Calculated properties

Calculations on cadmium diffusion by exchange with a vacancy in titanium monosilicide (Pnma) (Si-site substitution plus Si vacancy, b < c < a cell convention) with RPBE on r2SCAN geometries (remark: not checked against measurements; an upper bound; activation energies built on it missed their lab check) yield a migration barrier (along [100]) of 2.94 eV, a upper bound on the migration barrier (in all three dimensions) of 3.28 eV and a top of the highest hop in which the guest moves (above the lowest guest-vacancy pair) of 2.42 eV.
With HSE06 on r2SCAN+rVV10 geometries, we obtain for HfSSe/HfSe2 heterobilayer (top/bottom) in AbC/BaC stacking, upper layer S-Hf-Se bottom to top (stacking written from the bottom layer up, anion sites capitalized, lattice mismatch fully accommodated by strain) (remark: not checked against measurements) a valence band maximum relative to the vacuum above (at Γ) of -6.073 eV, a share of the valence band maximum on layer 1 from the bottom of 99 %, a share of the valence band maximum on layer 2 from the bottom of 1 %, a conduction band minimum relative to the vacuum above (at M) of -4.916 eV, a share of the conduction band minimum on layer 1 from the bottom of 97 % and a share of the conduction band minimum on layer 2 from the bottom of 3 %.
With r2SCAN on HSE06 geometries, we obtain for N_O-F_O in α-aluminum oxide (R-3c) (-1 charge state, S = 1/2, symmetry close to C1) (remark: this charge is never the stable one) a net spin on all the Al atoms of 0.51 electrons, a net spin on all the F atoms of 0.14 electrons, a net spin on all the N atoms of 0.02 electrons and a net spin on all the O atoms of 0.33 electrons.
With r2SCAN+rVV10, we obtain for an isolated Ir adatom on Co(0001) under 3% biaxial compressive strain (remark: not checked against measurements) a hopping diffusion barrier in the easiest direction of 0.016 eV.
Calculations on gaseous Ga(NH2)2 (name: diamidogallium) with binary-encounter-Bethe (BEB) theory on Hartree-Fock orbitals with an ωB97M-V threshold (remark: this method missed its lab check) yield a peak total electron-impact ionization cross section of 8.17 Å².
Calculations on Si(OEt)4 adsorbed on aminated monoclinic HfO2(001), with 3.8 bridging NH2 and 3.8 bridging OH per nm² (coverage 0.95 per nm², intact) with HSE06-D3//r2SCAN+rVV10 (remark: not checked against measurements; the surface is metastable, as it has a lower form) yield an adsorption energy (negative if bound) of -1.58 eV.
Calculations on Pd_i in hexagonal molybdenum ditelluride (dopant-favourable growth limit, μ_Pd − μ_Pd(elemental) = -0.41 eV) with r2SCAN+rVV10 with HSE06 band edges (remark: a lower state may be missing; the defect may not keep this charge in a larger cell; not checked against measurements) yield a formation energy with Fermi level at valence band top (charge +2) of 1.36 eV and a formation energy with Fermi level at valence band top (charge +1) of 1.17 eV.
With HSE06 on r2SCAN geometries, we obtain for a Ga atom (bonded to 4 O at 1.82 to 1.94 Å) in amorphous mixed oxide of indium, gallium and zinc in the atomic proportions 5:1:6 (non-defective cell, melt-quench realization 5) (remark: such values missed their lab check; a learned potential made the glass) a quadrupole coupling C_Q of ⁷¹Ga of 23.3 MHz.
Calculations on the fragmentation of adsorbed Mo(CO)3 into Mo(CO)2 and CO adspecies on Si-terminated Mo5Si3(110) with harmonic transition-state theory on optB88-vdW//rev-vdW-DF2 (remark: the same calculation in rev-vdW-DF2 missed its lab check on barriers; the saddle has no imaginary mode on a rigid slab; the barrier may be too low, as DFT didn't follow the whole path) yield a log10 of the forward rate constant in s⁻¹ (200 °C) of -3.7, a log10 of the forward rate constant in s⁻¹ (300 °C) of -0.7, a log10 of the forward rate constant in s⁻¹ (400 °C) of 1.4 and a log10 of the backward rate constant in s⁻¹ (300 °C, per site at unit coverages) of -1.5.
With HSE, we obtain for migration of the As_P–V_P pair in zinc-blende gallium(III) phosphide (path: the lowest for long-range travel, charge +1) (remark: not checked against measurements) a migration barrier of 2.81 eV, a migration volume (positive if pressure raises the barrier) of 4.5 Å³, a slope of the migration barrier with tensile biaxial strain in the (001) plane (minimum over orientations) of -154 meV/%, a slope of the migration barrier with tensile biaxial strain in the (001) plane (maximum over orientations) of 210 meV/%, a slope of the migration barrier with tensile strain under uniaxial stress along [110] (minimum over orientations) of -107 meV/% and a slope of the migration barrier with tensile strain under uniaxial stress along [110] (maximum over orientations) of 133 meV/%.
Calculations on a Zn atom (with a share of the trapped electrons; neighbours O at 1.91, 2.01 and 2.07 Å; nearest metal In at 2.54 Å; 3.07 Å from the defect) at interstitial H (charge -1; as a hydroxyl; nearest metals Zn at 2.3 Å, Zn at 2.4 Å, Zn at 2.5 Å, Zn at 2.6 Å and In at 2.8 Å) in amorphous mixed oxide of indium, gallium and zinc in the atomic proportions 2:1:3 with LAK on r2SCAN geometries (remark: such values missed their lab check; a learned potential made the glass; metals trap two of the electrons, and in HSE06 such forms are almost never as stable as charge +1; includes a lasting rearrangement of the glass) yield a quadrupole coupling C_Q of ⁶⁷Zn of -22.1 MHz and a field-gradient asymmetry η of 0.19.
Calculations on an O atom (bonded to 3 In and 1 Zn; 3.44 Å from the defect) at interstitial H (charge -1; as a hydroxyl; nearest metals In at 2.2 Å, In at 2.5 Å, Zn at 2.5 Å, In at 2.9 Å and Zn at 3.2 Å) in a-InZnO (In:Zn = 2:1) with HSE06 on r2SCAN geometries (remark: such values missed their lab check; a learned potential made the glass; it may ionize in a larger cell; metals trap two of the electrons, and in HSE06 such forms are almost never as stable as charge +1; the sign means little, as η is near 1) yield a quadrupole coupling C_Q of ¹⁷O of 2.38 MHz.
Calculations on a C atom (bonded to 2 H, N and C; one of 4 alike) of intact adsorbed Hf(NEtMe)4 on bare TiSi2 (001) substrate (C54 phase) (surface coverage 0.64 nm⁻²) with PBEsol ΔSCF on r2SCAN+rVV10 geometries (remark: its lab check passed, but had no case like this; the thin slab distorts; the surface is metastable, as it has a lower form; the hole is probably overscreened in this small cell; a charge-transfer final state, so the main line may lie higher) yield a core-level C 1s binding energy (from the Fermi level, calibrated to one measured line) of 286.62 eV.
With r2SCAN on r2SCAN+rVV10 geometries, we obtain for a surface O atom (bonded to 2 Ga, and to C of the adsorbate; 0.9 Å above the adsorbate-free surface's top heavy atom) beside intact adsorbed HCOOH on adsorbate-free β-Ga2O3(010) (surface coverage 0.73 nm⁻²) (remark: the surface is metastable, as it has a lower form; at best metastable, as a reacted form is lower; a bond of the surface opens) a Bader charge of O (ground state) of -1.17 e and a Bader charge of O (with the core hole, counting its charge) of -0.71 e.
With r2SCAN+rVV10, we obtain for the band of the antisymmetric C-H stretch of CH3 bonded to three Ru (2 modes per cell) at the reacting site before the step Me* → CH2* + H* (earlier: Me is adsorbed alone) on bare Ru(0001) surface (cell covering 1.0 square nanometres) (remark: not checked against measurements) an infrared intensity (per cell, field normal to the surface) of 0.0 km/mol.
With r2SCAN+rVV10, we obtain for Y/V co-substituted Pca2₁ HfO2 (Y on 3.12% of cation sites, V on 3.12% of cation sites) (unstressed, a single quasi-random Hf30YVO64 supercell, uniform P reversal in which polar and spacer layers trade places) (remark: this method missed its lab check; another path to the same state is lower; real films switch at far lower fields) an intrinsic coercive field from the path's steepest slope (forward) of 14.1 MV/cm and an intrinsic coercive field from the path's steepest slope (backward) of 15.0 MV/cm.